With r2SCAN+SOC + Boltzmann transport with a constant mean free path, we obtain for Ga2SrH2 (#164) (r2SCAN-relaxed structure) (remark: the same calculation in r2SCAN missed its lab check; its Fermi surface is small, so slight doping could change this greatly; the mean Hall coefficient's sign depends on the scattering that is assumed) an ordinary Hall coefficient for B ∥ a and ω_cτ ≪ 1 at 295 K (R_H < 0 for electrons) of -139 ×10⁻¹⁰ m³/C, an ordinary weak-field Hall coefficient at 295 K with the field along the c axis (negative for electron-like carriers) of 76.2 ×10⁻¹⁰ m³/C and a directionally averaged low-field Hall coefficient R_0 at T = 295 K of -67.3 ×10⁻¹⁰ m³/C. Calculations on Pt2La3 (#148) (r2SCAN-relaxed structure) with HSE06 + Boltzmann transport with a constant mean free path (remark: the same calculation in r2SCAN missed its lab check; the mean Hall coefficient's sign depends on the scattering that is assumed) yield an ordinary Hall coefficient for B ∥ a and ω_cτ ≪ 1 at 295 K (R_H < 0 for electrons) of -4.96 ×10⁻¹⁰ m³/C, an ordinary weak-field Hall coefficient at 295 K with the field along the c axis (negative for electron-like carriers) of 0.082 ×10⁻¹⁰ m³/C and a directionally averaged low-field Hall coefficient R_0 at T = 295 K of -3.28 ×10⁻¹⁰ m³/C. Calculations on Pd3Li2B (#212) (r2SCAN-relaxed structure) with PBEsol + Boltzmann transport with a constant relaxation time (remark: the same calculation in r2SCAN missed its lab check on Hall coefficients for a constant mean free path) yield a weak-field ordinary Hall coefficient at 295 K of -15.2 ×10⁻¹⁰ m³/C. With LAK + Boltzmann transport with a constant relaxation time, we obtain for Sn4Pd (#68) (r2SCAN-relaxed structure, c < a < b) (remark: the same calculation in r2SCAN missed its lab check on Hall coefficients for a constant mean free path; the mean Hall coefficient's sign depends on the scattering that is assumed) an ordinary Hall coefficient for B ∥ a and ω_cτ ≪ 1 at 295 K (R_H < 0 for electrons) of 1.70 ×10⁻¹⁰ m³/C, a low-field Hall coefficient R_0 for H ∥ b at T = 295 K of 1.92 ×10⁻¹⁰ m³/C, an ordinary weak-field Hall coefficient at 295 K with the field along the c axis (negative for electron-like carriers) of 2.58 ×10⁻¹⁰ m³/C and a directionally averaged low-field Hall coefficient R_0 at T = 295 K of 2.07 ×10⁻¹⁰ m³/C. With r2SCAN + Boltzmann transport with a constant mean free path, we obtain for RhGe4 (P3121) (r2SCAN structure) (remark: this method missed its lab check; so anisotropic that a polycrystal's value can lie far from the mean) an ordinary Hall coefficient for B ∥ a and ω_cτ ≪ 1 at 295 K (R_H < 0 for electrons) of 7.25 ×10⁻¹⁰ m³/C, an ordinary weak-field Hall coefficient at 295 K with the field along the c axis (negative for electron-like carriers) of 22.5 ×10⁻¹⁰ m³/C and a directionally averaged low-field Hall coefficient R_0 at T = 295 K of 12.3 ×10⁻¹⁰ m³/C. With PBEsol + Boltzmann transport with a constant relaxation time, we obtain for Ta2Se3 (#11) (geometry optimized at the r²SCAN level, axis convention b < a < c) (remark: the same calculation in r2SCAN missed its lab check on Hall coefficients for a constant mean free path; a component's sign depends on the scattering that is assumed; so anisotropic that a polycrystal's value can lie far from the mean) a directionally averaged low-field Hall coefficient R_0 at T = 295 K of 0.216 ×10⁻¹⁰ m³/C. Calculations on Ni2LiP2 (#139) (r2SCAN-relaxed structure) with HSE06 + Boltzmann transport with a constant relaxation time (remark: the same calculation in r2SCAN missed its lab check on Hall coefficients for a constant mean free path; a component's sign depends on the scattering that is assumed) yield an ordinary Hall coefficient for B ∥ a and ω_cτ ≪ 1 at 295 K (R_H < 0 for electrons) of -1.28 ×10⁻¹⁰ m³/C, an ordinary weak-field Hall coefficient at 295 K with the field along the c axis (negative for electron-like carriers) of -0.056 ×10⁻¹⁰ m³/C and a directionally averaged low-field Hall coefficient R_0 at T = 295 K of -0.873 ×10⁻¹⁰ m³/C. Calculations on Sr3Tl5 (Cmcm) (r2SCAN structure, axes b < a < c) with LAK + Boltzmann transport with a constant relaxation time (remark: the same calculation in r2SCAN missed its lab check on Hall coefficients for a constant mean free path; a component's sign depends on the scattering that is assumed) yield an ordinary Hall coefficient for B ∥ a and ω_cτ ≪ 1 at 295 K (R_H < 0 for electrons) of -3.09 ×10⁻¹⁰ m³/C, a low-field Hall coefficient R_0 for H ∥ b at T = 295 K of -3.65 ×10⁻¹⁰ m³/C, an ordinary weak-field Hall coefficient at 295 K with the field along the c axis (negative for electron-like carriers) of -1.12 ×10⁻¹⁰ m³/C and a directionally averaged low-field Hall coefficient R_0 at T = 295 K of -2.62 ×10⁻¹⁰ m³/C. Calculations on La4B4Cl5 (#12) (r2SCAN-relaxed structure, b < c < a) with HSE06 + Boltzmann transport with a constant relaxation time (remark: the same calculation in r2SCAN missed its lab check on Hall coefficients for a constant mean free path; may not be converged; so anisotropic that a polycrystal's value can lie far from the mean; numerically unsure, as it hardly conducts in one direction) yield a directionally averaged low-field Hall coefficient R_0 at T = 295 K of 57.2 ×10⁻¹⁰ m³/C. With LAK + Boltzmann transport with a constant mean free path, we obtain for WC-type MoC (r2SCAN-relaxed structure) (remark: the same calculation in r2SCAN missed its lab check) an ordinary Hall coefficient for B ∥ a and ω_cτ ≪ 1 at 295 K (R_H < 0 for electrons) of 4.47 ×10⁻¹⁰ m³/C, an ordinary weak-field Hall coefficient at 295 K with the field along the c axis (negative for electron-like carriers) of 6.03 ×10⁻¹⁰ m³/C and a directionally averaged low-field Hall coefficient R_0 at T = 295 K of 4.99 ×10⁻¹⁰ m³/C. With r2SCAN + Boltzmann transport with a constant relaxation time, we obtain for Ni7Lu3B2 (#194) (r2SCAN-relaxed structure) (remark: this method missed its lab check on Hall coefficients for a constant mean free path) an ordinary Hall coefficient for B ∥ a and ω_cτ ≪ 1 at 295 K (R_H < 0 for electrons) of -3.07 ×10⁻¹⁰ m³/C, an ordinary weak-field Hall coefficient at 295 K with the field along the c axis (negative for electron-like carriers) of -1.15 ×10⁻¹⁰ m³/C and a directionally averaged low-field Hall coefficient R_0 at T = 295 K of -2.43 ×10⁻¹⁰ m³/C. With LAK + Boltzmann transport with a constant mean free path, we obtain for fluorite-type PtGa2 (Fm-3m) (r2SCAN structure) (remark: the same calculation in r2SCAN missed its lab check) a weak-field ordinary Hall coefficient at 295 K of 0.537 ×10⁻¹⁰ m³/C. Calculations on Pd4La3Si4 (#71) (crystal structure from r²SCAN, cell edges a, b, c in order of increasing length) with HSE06 + Boltzmann transport with a constant relaxation time (remark: the same calculation in r2SCAN missed its lab check on Hall coefficients for a constant mean free path; so anisotropic that a polycrystal's value can lie far from the mean) yield an ordinary Hall coefficient for B ∥ a and ω_cτ ≪ 1 at 295 K (R_H < 0 for electrons) of 3.61 ×10⁻¹⁰ m³/C, a low-field Hall coefficient R_0 for H ∥ b at T = 295 K of 2.45 ×10⁻¹⁰ m³/C, an ordinary weak-field Hall coefficient at 295 K with the field along the c axis (negative for electron-like carriers) of -1.99 ×10⁻¹⁰ m³/C and a directionally averaged low-field Hall coefficient R_0 at T = 295 K of 1.36 ×10⁻¹⁰ m³/C. Calculations on rock-salt BiLu (r2SCAN-relaxed structure) with r2SCAN+SOC + Boltzmann transport with a constant mean free path (remark: the same calculation in r2SCAN missed its lab check; without dispersion, so weakly bound layers or chains may lie too far apart; the mean Hall coefficient's sign depends on the scattering that is assumed) yield a weak-field ordinary Hall coefficient at 295 K of -11.9 ×10⁻¹⁰ m³/C. With LAK + Boltzmann transport with a constant mean free path, we obtain for IrLaAs (#109) (r2SCAN-relaxed structure) (remark: the same calculation in r2SCAN missed its lab check; a component's sign depends on the scattering that is assumed) an ordinary Hall coefficient for B ∥ a and ω_cτ ≪ 1 at 295 K (R_H < 0 for electrons) of 3.54 ×10⁻¹⁰ m³/C, an ordinary weak-field Hall coefficient at 295 K with the field along the c axis (negative for electron-like carriers) of 0.649 ×10⁻¹⁰ m³/C and a directionally averaged low-field Hall coefficient R_0 at T = 295 K of 2.58 ×10⁻¹⁰ m³/C. With HSE06 + Boltzmann transport with a constant mean free path, we obtain for Ca4Pd4Si3 (C2/c) (r2SCAN structure, axes b < c < a) (remark: the same calculation in r2SCAN missed its lab check) a directionally averaged low-field Hall coefficient R_0 at T = 295 K of 3.52 ×10⁻¹⁰ m³/C. With LAK + Boltzmann transport with a constant relaxation time, we obtain for Rh3V (#221) (r2SCAN-relaxed structure) (remark: the same calculation in r2SCAN missed its lab check on Hall coefficients for a constant mean free path) a weak-field ordinary Hall coefficient at 295 K of 3.17 ×10⁻¹⁰ m³/C. Calculations on rock-salt ScSe (#225) (r2SCAN-relaxed structure) with PBEsol + Boltzmann transport with a constant mean free path (remark: the same calculation in r2SCAN missed its lab check; the lattice has imaginary phonons at 295 K in one or more functionals) yield a weak-field ordinary Hall coefficient at 295 K of -2.03 ×10⁻¹⁰ m³/C. Calculations on Bi2Pt (#157) (r2SCAN-relaxed structure) with LAK + Boltzmann transport with a constant mean free path (remark: the same calculation in r2SCAN missed its lab check; without dispersion, so weakly bound layers or chains may lie too far apart) yield an ordinary Hall coefficient for B ∥ a and ω_cτ ≪ 1 at 295 K (R_H < 0 for electrons) of 7.17 ×10⁻¹⁰ m³/C, an ordinary weak-field Hall coefficient at 295 K with the field along the c axis (negative for electron-like carriers) of 7.71 ×10⁻¹⁰ m³/C and a directionally averaged low-field Hall coefficient R_0 at T = 295 K of 7.35 ×10⁻¹⁰ m³/C. With LAK + Boltzmann transport with a constant relaxation time, we obtain for AlHfAu2 (#225) (r2SCAN-relaxed structure) (remark: the same calculation in r2SCAN missed its lab check on Hall coefficients for a constant mean free path; the lattice has imaginary phonons at 295 K in one or more functionals) a weak-field ordinary Hall coefficient at 295 K of -3.75 ×10⁻¹⁰ m³/C. Calculations on perovskite NiCaH3 (r2SCAN-relaxed structure) with HSE06 + Boltzmann transport with a constant mean free path (remark: the same calculation in r2SCAN missed its lab check) yield a weak-field ordinary Hall coefficient at 295 K of 1.59 ×10⁻¹⁰ m³/C. With LAK + Boltzmann transport with a constant relaxation time, we obtain for orthorhombic RuB2 (at the r2SCAN equilibrium geometry, lattice constants ordered a < c < b) (remark: the same calculation in r2SCAN missed its lab check on Hall coefficients for a constant mean free path; a component's sign depends on the scattering that is assumed) an ordinary Hall coefficient for B ∥ a and ω_cτ ≪ 1 at 295 K (R_H < 0 for electrons) of 0.296 ×10⁻¹⁰ m³/C, a low-field Hall coefficient R_0 for H ∥ b at T = 295 K of 2.76 ×10⁻¹⁰ m³/C, an ordinary weak-field Hall coefficient at 295 K with the field along the c axis (negative for electron-like carriers) of 6.43 ×10⁻¹⁰ m³/C and a directionally averaged low-field Hall coefficient R_0 at T = 295 K of 3.16 ×10⁻¹⁰ m³/C. With HSE06 + Boltzmann transport with a constant relaxation time, we obtain for Mg4BaSi3 (#123) (r2SCAN-relaxed structure) (remark: the same calculation in r2SCAN missed its lab check on Hall coefficients for a constant mean free path; its Fermi surface is small, so slight doping could change this greatly) an ordinary Hall coefficient for B ∥ a and ω_cτ ≪ 1 at 295 K (R_H < 0 for electrons) of 104 ×10⁻¹⁰ m³/C, an ordinary weak-field Hall coefficient at 295 K with the field along the c axis (negative for electron-like carriers) of -131 ×10⁻¹⁰ m³/C and a directionally averaged low-field Hall coefficient R_0 at T = 295 K of 25.9 ×10⁻¹⁰ m³/C. Calculations on Y5Ni2Bi (I4/mcm) (r2SCAN structure) with r2SCAN + Boltzmann transport with a constant mean free path (remark: this method missed its lab check; the bands' parts of the mean Hall coefficient nearly cancel, so unequal scattering could change even its sign) yield an ordinary Hall coefficient for B ∥ a and ω_cτ ≪ 1 at 295 K (R_H < 0 for electrons) of 4.71 ×10⁻¹⁰ m³/C, an ordinary weak-field Hall coefficient at 295 K with the field along the c axis (negative for electron-like carriers) of -5.85 ×10⁻¹⁰ m³/C and a directionally averaged low-field Hall coefficient R_0 at T = 295 K of 1.19 ×10⁻¹⁰ m³/C. Calculations on TaPd (P4/nmm) (r2SCAN structure) with r2SCAN+SOC + Boltzmann transport with a constant mean free path (remark: the same calculation in r2SCAN missed its lab check; a component's sign depends on the scattering that is assumed; so anisotropic that a polycrystal's value can lie far from the mean) yield an ordinary Hall coefficient for B ∥ a and ω_cτ ≪ 1 at 295 K (R_H < 0 for electrons) of 0.631 ×10⁻¹⁰ m³/C, an ordinary weak-field Hall coefficient at 295 K with the field along the c axis (negative for electron-like carriers) of -0.671 ×10⁻¹⁰ m³/C and a directionally averaged low-field Hall coefficient R_0 at T = 295 K of 0.197 ×10⁻¹⁰ m³/C. With r2SCAN+SOC + Boltzmann transport with a constant mean free path, we obtain for SnZnCa (#194) (r2SCAN-relaxed structure) (remark: the same calculation in r2SCAN missed its lab check; the mean Hall coefficient's sign depends on the scattering that is assumed; so anisotropic that a polycrystal's value can lie far from the mean) an ordinary Hall coefficient for B ∥ a and ω_cτ ≪ 1 at 295 K (R_H < 0 for electrons) of -74.0 ×10⁻¹⁰ m³/C, an ordinary weak-field Hall coefficient at 295 K with the field along the c axis (negative for electron-like carriers) of -18.5 ×10⁻¹⁰ m³/C and a directionally averaged low-field Hall coefficient R_0 at T = 295 K of -55.5 ×10⁻¹⁰ m³/C. With LAK + Boltzmann transport with a constant mean free path, we obtain for LiBi (P4/mmm) (r2SCAN structure) (remark: the same calculation in r2SCAN missed its lab check; a component's sign depends on the scattering that is assumed; so anisotropic that a polycrystal's value can lie far from the mean) an ordinary Hall coefficient for B ∥ a and ω_cτ ≪ 1 at 295 K (R_H < 0 for electrons) of 1.40 ×10⁻¹⁰ m³/C, an ordinary weak-field Hall coefficient at 295 K with the field along the c axis (negative for electron-like carriers) of -0.374 ×10⁻¹⁰ m³/C and a directionally averaged low-field Hall coefficient R_0 at T = 295 K of 0.806 ×10⁻¹⁰ m³/C. Calculations on Ni4LuAs2 (#136) (r2SCAN-relaxed structure) with LAK + Boltzmann transport with a constant mean free path (remark: the same calculation in r2SCAN missed its lab check; the mean Hall coefficient's sign depends on the scattering that is assumed; so anisotropic that a polycrystal's value can lie far from the mean) yield an ordinary Hall coefficient for B ∥ a and ω_cτ ≪ 1 at 295 K (R_H < 0 for electrons) of -2.45 ×10⁻¹⁰ m³/C, an ordinary weak-field Hall coefficient at 295 K with the field along the c axis (negative for electron-like carriers) of 0.765 ×10⁻¹⁰ m³/C and a directionally averaged low-field Hall coefficient R_0 at T = 295 K of -1.38 ×10⁻¹⁰ m³/C. With r2SCAN + Boltzmann transport with a constant mean free path, we obtain for parkerite-type Bi2Pd3Se2 (r²SCAN geometry, cell setting with c < b < a) (remark: this method missed its lab check; the mean Hall coefficient's sign depends on the scattering that is assumed; the bands' parts of the mean Hall coefficient nearly cancel, so unequal scattering could change even its sign) a directionally averaged low-field Hall coefficient R_0 at T = 295 K of -0.193 ×10⁻¹⁰ m³/C. With r2SCAN+SOC + Boltzmann transport with a constant mean free path, we obtain for NiNbB2 (#62) (geometry optimized at the r²SCAN level, axis convention b < a < c) (remark: the same calculation in r2SCAN missed its lab check; so anisotropic that a polycrystal's value can lie far from the mean) an ordinary Hall coefficient for B ∥ a and ω_cτ ≪ 1 at 295 K (R_H < 0 for electrons) of -9.64 ×10⁻¹⁰ m³/C, a low-field Hall coefficient R_0 for H ∥ b at T = 295 K of 4.34 ×10⁻¹⁰ m³/C, an ordinary weak-field Hall coefficient at 295 K with the field along the c axis (negative for electron-like carriers) of 0.755 ×10⁻¹⁰ m³/C and a directionally averaged low-field Hall coefficient R_0 at T = 295 K of -1.52 ×10⁻¹⁰ m³/C. Calculations on Chevrel Mo6LiS8 (r2SCAN-relaxed structure) with r2SCAN+SOC + Boltzmann transport with a constant relaxation time (remark: the same calculation in r2SCAN missed its lab check on Hall coefficients for a constant mean free path) yield an ordinary Hall coefficient for B ∥ a and ω_cτ ≪ 1 at 295 K (R_H < 0 for electrons) of 1.13 ×10⁻¹⁰ m³/C, an ordinary weak-field Hall coefficient at 295 K with the field along the c axis (negative for electron-like carriers) of 0.522 ×10⁻¹⁰ m³/C and a directionally averaged low-field Hall coefficient R_0 at T = 295 K of 0.927 ×10⁻¹⁰ m³/C. Calculations on α-Ti3SiC2 (r2SCAN-relaxed structure) with HSE06 + Boltzmann transport with a constant relaxation time (remark: the same calculation in r2SCAN missed its lab check on Hall coefficients for a constant mean free path) yield an ordinary Hall coefficient for B ∥ a and ω_cτ ≪ 1 at 295 K (R_H < 0 for electrons) of -6.48 ×10⁻¹⁰ m³/C, an ordinary weak-field Hall coefficient at 295 K with the field along the c axis (negative for electron-like carriers) of 0.503 ×10⁻¹⁰ m³/C and a directionally averaged low-field Hall coefficient R_0 at T = 295 K of -4.16 ×10⁻¹⁰ m³/C.